Calculated properties

When an arsenic interstitial (As_i) in Bi3SbTe6 in R-3m, rhombohedral (chemically ordered alloy) is calculated with r2SCAN+rVV10, the Bader charge of the As atom (defect charge +3) is 0.27 e, the Bader charge of the As atom (defect charge +1) is 0.01 e and the Bader charge of the As atom (defect charge -1) is -0.32 e.